Simulation summary

r²SCAN run on Ca-Pd compound CaPd₃ in P6₃/mmc, hexagonal finished: shear modulus = 27 GPa, Young's modulus = 75 GPa